First-principles data

According to MS2, Ca<sub>2</sub>TaIr<sub>4</sub>Si<sub>3</sub> (calcium tantalum iridium silicide) in P-4m2 (remark: doubtful: it includes the strain energy of another functional's geometry) has a formation energy of -0.67 eV/atom.

At the OFR2 level, intermetallic ZrPt<sub>5</sub>Cu<sub>2</sub> in I4/mmm shows a formation energy of -0.60 eV/atom.

At the PBEsol level, InSbS<sub>2</sub> in P4/mmm shows a formation energy of -0.24 eV/atom.

According to r²SCAN+SOC, AlIn<sub>4</sub>N<sub>3</sub>Sb<sub>2</sub> in Cm (remark: doubtful: it includes the strain energy of another functional's geometry) has a formation energy of -0.12 eV/atom.

According to MACE-MPA-0 (machine-learned potential), BiTaS<sub>4</sub> (bismuth tantalum sulfide) in C2/m (remark: doubtful: it includes the strain energy of another functional's geometry) has a formation energy of -0.60 eV/atom.

According to WC, ZnIn4As4S in R3m (remark: doubtful: it includes the strain energy of another functional's geometry) has a formation energy of -0.28 eV/atom.

At the r2SCAN level, Ti<sub>5</sub>C<sub>4</sub> (titanium carbide) in I4/m shows a formation energy of -1.00 eV/atom.

At the r2SCAN level, Fe<sub>7</sub>Ge (iron germanide) in I4/mmm shows a formation energy of 0.01 eV/atom.

At the LDA level, Ba<sub>2</sub>GeTe<sub>4</sub> in P2<sub>1</sub>/m (remark: doubtful: it includes the strain energy of another functional's geometry) shows a formation energy of -1.00 eV/atom.

According to rev-vdW-DF2, Mo<sub>3</sub>TaSSe<sub>7</sub> in Pm has a formation energy of -0.75 eV/atom.

According to PBEsol, Pb<sub>2</sub>MgSnTe<sub>4</sub> (lead magnesium tin telluride) in R3m has a formation energy of -0.45 eV/atom.

At the AM05 level, FeAs<sub>3</sub>O<sub>7</sub> in C222<sub>1</sub> (remark: not the ground state) shows a formation energy of -1.02 eV/atom.